First-principles data

Calculations on WV (space group Pm-3m) with DFT-PBEsol yield a N(E) within ~0.2 eV of EF of 0.796 states/eV per atom, an average electron speed at the Fermi level of 5.919 10⁵ m/s, a Drude ħω_p (rms average over x, y and z) of 7.912 eV, a direction-averaged ρλ of 5.848 10⁻¹⁶ Ω m² and an energy relative to the Cmmm phase of -14.09 meV/atom.